First-principles data

Calculations on a Zn atom (bonded to 4 O; 3.24 Å from the defect) at an O vacancy holding two H (charge 0; as two H on metals; the missing O was bonded to 2 In, 1 Ga and 1 Zn; nearest metals In at 2.0 Å, Ga at 2.3 Å, In at 2.5 Å, Zn at 2.5 Å and Zn at 3.4 Å) in low-density amorphous InGaZnO$_4$ (4.75 g/cm³) with HSE06 on r2SCAN geometries (remark: such values missed their lab check; a learned potential made the glass) yield a ⁶⁷Zn NMR quadrupolar coupling parameter C_Q of -19.4 MHz.